Calculated properties

tetragonal Hf₂CN (P4/mmm), -1.6% equibiaxial strain in (001) | DFT (PBEsol) | lowest optical phonon at the zone centre (negative if imaginary): 161.7 cm⁻¹
NaCrF3 (Cmcm) | PET-OMat-S (machine-learned potential) | lowest optical phonon at the zone centre (negative if imaginary): -321.0 cm⁻¹
rhombohedral Al₂PSb (R3m), +3.6% [1-100]/[11-20] shear strain | SevenNet-l3i5+D3(BJ) (machine-learned potential) | lowest optical phonon at the zone centre (negative if imaginary): 78.18 cm⁻¹
W2SSeTe2 (P3m1), +3% biaxial strain in the (0001) plane, other dimensions held | r2SCAN+D3(BJ) | lowest optical phonon at the zone centre (negative if imaginary): 19.99 cm⁻¹
monoclinic Fe₂CoPd (P2/m) | PET-OMat-S (machine-learned potential) | lowest optical phonon at the zone centre (negative if imaginary): 88.32 cm⁻¹
wurtzite InP (P63mc) | DFT (PBE) | lowest optical phonon at the zone centre (negative if imaginary): 51.96 cm⁻¹
tetragonal ThSbSe (P4/nmm) | DFT (PBEsol) | lowest optical phonon at the zone centre (negative if imaginary): 56.08 cm⁻¹
cubic NaMgNdHg (F-43m) | SevenNet-l3i5 (machine-learned potential) (remark: not the ground state) | lowest optical phonon at the zone centre (negative if imaginary): 56.08 cm⁻¹
monoclinic YInAl₂N₄ (P2/m) | DFT (PBEsol) | lowest optical phonon at the zone centre (negative if imaginary): 119.1 cm⁻¹ | mean electronic relative permittivity: 7.998 | long-wavelength refractive index (mean over directions): 2.828
cubic NiCu₂Al (F-43m) | DFT (PBEsol) | lowest optical phonon at the zone centre (negative if imaginary): 173.8 cm⁻¹
Ti4PdPt3Sn4 (P-43m) | DFT (PBEsol) | lowest optical phonon at the zone centre (negative if imaginary): 85.40 cm⁻¹ | birefringence (extraordinary less ordinary index): 0.000
cubic PtInAl (F-43m), +3.6% biaxial strain parallel to (001), zero out-of-plane strain | DFT-LDA | lowest optical phonon at the zone centre (negative if imaginary): 137.3 cm⁻¹
orthorhombic BaSrHf₂O₆ (Imm2), using the BaSrTi₂O₆ cell parameters | DFT (PBEsol) | lowest optical phonon at the zone centre (negative if imaginary): -29.53 cm⁻¹ | mean electronic relative permittivity: 4.660 | long-wavelength refractive index (mean over directions): 2.159
monoclinic IrCoSi₂ (P2₁) | MACE-MPA-0 (machine-learned potential) | lowest optical phonon at the zone centre (negative if imaginary): 94.15 cm⁻¹
rhombohedral GeSi₃ (R3m), +1.5% equibiaxial strain in (0001) | PET-MAD-S 1.6 (machine-learned potential) | lowest optical phonon at the zone centre (negative if imaginary): 99.40 cm⁻¹
cassiterite (SnO₂), -0.8% equibiaxial strain in (001) | DFT (PBEsol) | lowest optical phonon at the zone centre (negative if imaginary): 94.73 cm⁻¹